Simulation summary

compound & case & functional & remark & distance from Cd to its nearest neighbor [Å] \\
\hline
an extra Cd atom in hydrogenated amorphous silicon carbonitride (SiCN:H) with 39% H & charge +2, mean over cells' lowest sites & DFT-r2SCAN & this method missed its lab check; the glass is a bond-switching model & 2.08 \\
interstitial Cd in a-SiN:H with 20 at.% H & charge +2, mean over cells' lowest sites & DFT-r2SCAN & this method missed its lab check; the glass is a bond-switching model & 2.27 \\